Calculations on PdIn2 (space group I4/mcm, tetragonal) with HSE06 yield a mean atomic volume of 20.6 Å^3/atom. With r2SCAN+D3(BJ), we obtain for BiSb3SeTe5 (space group Pm) (remark: doubtful: the gap is so narrow that the bands may be inverted) a mh* (harmonic average over directions) of 0.104 m0.